Calculated properties

## monoclinic strontium chromium molybdenum oxide Sr2CrMoO6 (space group #12)
r2SCAN+U shifted to the HSE06 gap results
zero-frequency electronic refractive index: 2.38
optical dielectric constant: 5.69
refractive index at 589 nm: 2.59
birefringence Δn at long wavelengths: 0.172
birefringence Δn at 589 nm: 0.353
lowest photon energy with direct absorption coefficient α_dir ≥ 1 μm⁻¹: 2.73 eV

## tetragonal YAg2Sn2 intermetallic (space group #139)
r²SCAN results
enthalpy of formation: -0.31 eV/atom

## tetragonal FeCoPt2 intermetallic (space group #139)
r²SCAN results
DOS(E_F): 0.43 per eV per atom

## cubic HfAgAu2 intermetallic (space group #225)
r²SCAN results
unscreened plasma energy of the conduction electrons: 6.11 eV
energy of the lowest plasmon mode: 12.14 eV
localised surface plasmon Q factor (−ε_1/ε_2) for 633 nm light: 1.3
absorptance averaged over the solar spectrum in the opaque limit: 32 %
luminous transmittance of a 10 nm thick film: 50 %
interband ε_2 averaged over 800–2500 nm: 37

## Tl9GdTe6 (space group I4/m)
r2SCAN+rVV10 results
magnetic moment per atom: 0.44 μ_B/atom

## tetragonal BaAl11 intermetallic (space group #141)
r²SCAN results
remark: metallic, and in good metals electrons carry most of the heat
ratio of bulk to shear moduli (K/G): 2.29
longitudinal speed of sound: 5.91 km s⁻¹
S-wave velocity V_S: 3.11 km s⁻¹
Debye sound velocity v_D: 3.47 km s⁻¹
θ_D: 388 K
amorphous limit of the lattice thermal conductivity: 0.95 W m⁻¹ K⁻¹

## hexagonal vanadium indium aluminum carbide V4InAlC2 (space group #187)
r²SCAN results
bulk modulus K: 174 GPa

## tetragonal Mg5Pt4Sn intermetallic (space group #123)
r²SCAN results
DOS(E_F): 0.22 per eV per atom

## orthorhombic francium indium telluride FrInTe (space group #63)
r2SCAN+rVV10 results
absorptance averaged over the solar spectrum in the opaque limit: 70 %
luminous transmittance of a 10 nm thick film: 71 %
spectral width of the hyperbolic regime: 0.45 eV
interband ε_2 averaged over 800–2500 nm: 5.6

## trigonal rubidium copper vanadium chloride Rb3Cu2VCl9 (space group #164)
r2SCAN+U+rVV10 results
magnetic moment at the Cu site: 0.33 Bohr magnetons
magnetic moment at the V site: 1.78 Bohr magnetons

## monoclinic KMgFe(PO4)2 (space group #14)
r2SCAN+U results
average Bader volume of K: 20.3 Å³
average Bader volume of Mg: 4.7 Å³
average Bader volume of Fe: 8.6 Å³
average Bader volume of P: 2.8 Å³
average Bader volume of O: 15.9 Å³

## monoclinic Na3Np2SbTe6 (space group #12)
r2SCAN+rVV10 results
E_above_hull: 7 meV/atom
energy of cohesion: 3.65 eV/atom
crystal density: 6.13 g/cm^3
formation energy per atom including spin-orbit coupling: -1.020 eV/atom

## CoAl4 (space group Cmmm)
r²SCAN results
modulus of rigidity (G): 74.8 GPa
modulus of elasticity: 185 GPa
Poisson's ratio ν: 0.24
crystal density: 3.71 g/cm^3
bulk modulus of elasticity: 118 GPa
elastic anisotropy (universal index): 0.27

## triclinic C15H11ClLiN3O4 (space group #2)
r2SCAN+rVV10 results
absolute value of the nuclear quadrupole coupling constant of chlorine: 2.35 MHz
highest Cl NQR frequency: 1.22 MHz

## monoclinic tantalum selenide Ta7Se12 (space group #12)
r2SCAN+rVV10 results
Fermi-level density of states g(E_F) in the presence of SOC: 0.38 per eV per atom

## monoclinic lithium copper vanadium oxide LiCuV4O12 (space group #5)
r²SCAN results
average volume per atom: 12.9 Å^3/atom

## triclinic lutetium gallium sulfide Lu5GaS9 (space group #2)
r²SCAN results
Lu 5d orbital occupancy per atom: 1.8
Lu 4f orbital occupancy per atom: 14
mean energy of the filled lutetium 4f states measured from the valence band edge: -3.85 eV
Ga 4s orbital occupancy per atom: 0.9
mean energy of the filled gallium 4s states measured from the valence band edge: -7.23 eV
Ga 4p orbital occupancy per atom: 1.6

## CdIrTeO6 (space group P-31c)
r²SCAN results
nearest-neighbour bond length d(Te–O): 1.96 Å
nearest-neighbour bond length d(Ir–O): 2.00 Å
nearest-neighbour bond length d(Cd–O): 2.32 Å

## C17H17N3O2 (space group P-1)
r2SCAN+rVV10 results
nearest-neighbour bond length d(C–H): 1.08 Å
nearest-neighbour bond length d(O–N): 1.22 Å
nearest-neighbour bond length d(C–N): 1.30 Å
closest C–C contact distance: 1.36 Å

## orthorhombic Ta3FeRu4 intermetallic (space group #47)
r²SCAN results
magnitude of the Fe spin magnetic moment with spin-orbit coupling: 3.20 Bohr magnetons

## SrMn3O6 (space group Cc)
r2SCAN+U results
stiffness coefficient c46: 6.5 GPa

## Sr2RhPt3As4 (space group P-4m2)
r²SCAN results
calculated band gap with SOC: 0.00 eV

## orthorhombic Ba2CdAsP (space group #36)
r2SCAN+rVV10 shifted to the HSE06 gap results
calculated absorption edge offset above E_g: 0.28 eV
lowest photon energy with direct absorption coefficient α_dir ≥ 10 μm⁻¹: 2.20 eV
optical absorption coefficient for vertical transitions at a wavelength of 589 nm: 8.0 per μm
ideal solar cell efficiency for a 0.5 μm thick absorber with direct absorption only: 25.8 %

## orthorhombic ScHf3Rh4 intermetallic (space group #47)
r²SCAN results
DOS(E_F): 0.70 per eV per atom